DFT results

Formula  Space group  Case  Functional  Remark  Charge transition level ε(+1/0) at the dislocation core, relative to the bulk VBM [eV]  +2/+1 charge-state transition energy in the bulk crystal, away from the dislocation, referenced to the bulk valence band edge [eV]  +1/0 charge-state transition energy in the bulk crystal, away from the dislocation, referenced to the bulk valence band edge [eV]
silicon carbide  P63mc, #186  substitutional W on the Si site at the C core of the vacancy Frank partial, polytype 4H, Burgers vector b = 1/4[0001], line sense ⟨11-20⟩, fault lying in (0001), best core structure located, defects 12.3 Å apart along the core  r²SCAN  not checked against measurements  1.07  0.77  1.34